First-principles data

Crystal & Symmetry & Method & Heat of formation [eV per atom] \\
\hline
gold monosulfide & Cccm, orthorhombic & r²SCAN & -0.08 \\
TiMo$_2$ & P$\bar{3}$m1, trigonal & revTPSS & -0.12 \\
Zn$_2$Ni$_3$O$_8$ & P4$_3$32, cubic & r2SCAN+U & -0.98 \\
Sr$_4$Ti$_4$O$_{11}$ & Amm2, orthorhombic & r²SCAN & -3.32 \\
Cu$_{12}$FeAl$_3$S$_{16}$ & I$\bar{4}$3m, cubic & r²SCAN & -0.57 \\
LiMgAl$_6$ & Fm$\bar{3}$m, cubic & PBEsol & -0.04 \\
CuPt-ordered Ga$_{0.5}$Al$_{0.5}$As & - & HSE06 & -0.53 \\
Re$_4$O & P$\bar{3}$m1, trigonal & r²SCAN & -0.50 \\